- AlRbO2 (010) surface (Pna21), 4.0 Å slab: HSE06@PBE calculated band gap 3.8 eV
- Pd2NiCoGe2Si2 (Pm): SevenNet-0 (machine-learned potential) shear modulus (Hill average) 28.57 GPa, Young's modulus (Hill average) 80.04 GPa, highest zone-centre vibration of the computed cell 356.4 cm⁻¹, energy of mixing from CoNi3Ge2Si2 and CoPd3Ge2Si2 in the Pm structure 49.71 meV/atom